Calculated properties

According to ωB97M-V//ωB97X-D3(BJ), Pt(PF₃)₃ + CH₃CH₂I → Pt(C₂H₅)I(PF₃)₃ (gas phase, oxidative addition) (remark: this method missed its lab check on activation energies; backside and radical paths weren't searched) has an enthalpy of the singlet transition state relative to the separated reactants at 298 K of 105.9 kJ/mol.